{"compound": "Z phase (CrNNb)", "method": "r2SCAN+rVV10", "near-Fermi-level density of states (DOS, window half-width ≈ 0.2 eV) [states/eV per atom]": 0.380}
{"compound": "BeCd3Mg2Te6", "space_group": "No. 156", "method": "r2SCAN", "directional harmonic mean hole mass ⟨1/mh*⟩⁻¹ [mₑ]": 0.346, "Voigt–Reuss–Hill shear modulus [GPa]": 14.62, "VRH-averaged elastic modulus E [GPa]": 39.22, "C11 [GPa]": 60.98, "C12 [GPa]": 30.84}
{"compound": "SeZn", "space_group": "No. 186", "method": "HISS", "theoretical Eg^dir [eV]": 2.962, "lab value": "SeZn (F-43m): band gap = 2.8 eV (0 K)"}
{"compound": "In2S2SeTeZn", "space_group": "No. 1", "method": "LAK", "remark": "doubtful: it includes the strain energy of another functional's geometry", "enthalpy of formation [eV/atom]": -0.8}